When RhIn3 (space group P42/mnm) is calculated with RPBE (remark: on (111)), the double-layer capacitance (RPBE) is 20.0 μF/cm² and the E_pzc from RPBE is -0.77 V. We ran RPBE on indium monobismuthide (space group #129) (remark: on (001)) and found that its double-layer capacitance (RPBE) is 18.5 μF/cm² and its E_pzc from RPBE is -0.59 V. We ran RPBE on Fe₂Co₃Ga (space group #164) (remark: on (10−14)) and found that its double-layer capacitance (RPBE) is 18.4 μF/cm² and its E_pzc from RPBE is -0.18 V. When Zn₂InBi₅ (space group #8) is calculated with RPBE (remark: on (20−1)), the double-layer capacitance (RPBE) is 16.6 μF/cm² and the E_pzc from RPBE is -0.98 V. We ran RPBE on Pd₅B₂ (space group #15) (remark: on (100)) and found that its double-layer capacitance (RPBE) is 17.7 μF/cm² and its E_pzc from RPBE is -0.20 V. When Re₂Al (space group #139) is calculated with RPBE (remark: on (110)), the double-layer capacitance (RPBE) is 15.6 μF/cm² and the E_pzc from RPBE is -0.17 V. We ran RPBE on NiAuIn₂ (space group #164) (remark: on (10−10)) and found that its double-layer capacitance (RPBE) is 18.6 μF/cm² and its E_pzc from RPBE is -0.91 V. We ran RPBE on TaPd₁₂Sn₃ (space group #123) (remark: on (001)) and found that its double-layer capacitance (RPBE) is 17.7 μF/cm² and its E_pzc from RPBE is -0.51 V. We ran RPBE on NiCdBi (space group #216) (remark: on (111)) and found that its double-layer capacitance (RPBE) is 17.7 μF/cm² and its E_pzc from RPBE is -0.88 V. When Pd₆S (space group #163) is calculated with RPBE (remark: on (11−22)), the double-layer capacitance (RPBE) is 14.6 μF/cm² and the E_pzc from RPBE is 0.04 V. When InSn₂Bi (space group #59) is calculated with RPBE (remark: on (102)), the double-layer capacitance (RPBE) is 15.9 μF/cm² and the E_pzc from RPBE is -0.92 V. When In₃Sn (space group #12) is calculated with RPBE (remark: on (001)), the double-layer capacitance (RPBE) is 20.3 μF/cm² and the E_pzc from RPBE is -1.08 V. We ran RPBE on ZrMn₆Ge₆ (space group #191) (remark: on (0001)) and found that its double-layer capacitance (RPBE) is 15.8 μF/cm² and its E_pzc from RPBE is -0.09 V. We ran RPBE on CuTeSe (space group P213) (remark: on (100)) and found that its double-layer capacitance (RPBE) is 14.2 μF/cm² and its E_pzc from RPBE is 0.04 V. We ran RPBE on Pt₂Cd (space group #141) (remark: on (116)) and found that its double-layer capacitance (RPBE) is 15.5 μF/cm² and its E_pzc from RPBE is -0.01 V.